First-principles data

Compound	Symmetry	Functional	Pressure dependence of the mean index of refraction d⟨n⟩/dP [10⁻³ per GPa]	Maximum stress-optic coefficient [per TPa]	Maximum acousto-optic figure of merit M2 for longitudinal waves [10⁻¹⁵ s³/kg]	Brillouin figure (n⁷p²/ρv)_max [10⁻⁹ m² s/kg]
orthorhombic KOH	Cmc21	r2SCAN+rVV10	8.57	5.4	3.09	79.5